{"formula": "orthorhombic AgAuCrO4", "sg": "No. 62", "xc": "DFT (r2SCAN)", "max. atomic spin moment m_s [μB]": 0.000}
{"formula": "beta-germanium telluride", "xc": "DFT (r2SCAN)", "remark": "doubtful: it includes the strain energy of another functional's geometry", "E − E(R3m) [meV per atom]": 36.16}
{"formula": "HfTi6N7", "sg": "C2/m", "case": "-1.6% uniaxial strain along [001]", "xc": "GFN1-xTB (tight binding)", "mean atomic volume [Å3/atom]": 9.2}
{"formula": "hexagonal PtSn", "xc": "DFT (r2SCAN)", "density of electronic states g(E) within roughly 0.2 eV on either side of the Fermi level [states/eV per atom]": 0.345, "⟨v_F⟩ [10⁵ m/s]": 10.23}
{"formula": "orthorhombic ordered Zr0.5Ti0.5Si", "sg": "No. 31", "xc": "DFT-PBE", "lattice parameter a [Å]": 3.727, "cell parameter along the b axis [Å]": 6.770, "unit-cell parameter c [Å]": 5.183, "calculated density [g/cm³]": 4.959, "mean nearest-neighbor separation [Å]": 2.544}
{"formula": "CaCNSb", "sg": "R3m", "case": "at 0.5 GPa", "xc": "DFT-PBEsol", "remark": "without LO-TO splitting", "ω_max(Γ) [cm⁻¹]": 1738}
{"formula": "Mn3Ni3GeP2", "sg": "P-6", "xc": "DFT-PBE", "calculated density [g/cm³]": 7.340, "mean nearest-neighbor separation [Å]": 2.298, "lattice parameter a [Å]": 5.975, "unit-cell parameter c [Å]": 3.479, "⟨d_NN⟩ (Ge site, 3-fold coordination) [Å]": 2.319}
{"formula": "monoclinic W3Pd2Si4", "sg": "No. 12", "xc": "TPSS", "density of electronic states g(E) within roughly 0.2 eV on either side of the Fermi level [states/eV per atom]": 0.594}
{"formula": "GaAlAs2", "sg": "P3m1", "case": "+1.5% biaxial strain in the (0001) plane", "xc": "GFN1-xTB (tight binding)", "total energy per atom referenced to zero strain [meV per atom]": 4.138, "mean in-plane stress (negative in compression) [GPa]": 1.874}
{"formula": "tetragonal Ca3MnO4", "sg": "No. 123", "xc": "SevenNet-l3i5 (machine-learned potential)", "remark": "not the ground state", "mean atomic volume [Å3/atom]": 13.5}
{"formula": "trigonal ZrMoN2", "sg": "No. 164", "case": "(0001) biaxial strain, ε = +1.5%", "xc": "DFT-PBEsol", "remark": "doubtful", "density of electronic states g(E) within roughly 0.2 eV on either side of the Fermi level [states/eV per atom]": 0.363}
{"formula": "orthorhombic LiZnF3", "sg": "No. 63", "case": "at p = 8 GPa", "xc": "PBE0@PBE", "computed bandgap energy [eV]": 7.93}